Computed values

1. cubic InAs [F4̄3m, cubic], one-dimensional strain normal to (100), laterally clamped: r²SCAN small-strain constrained modulus 82 GPa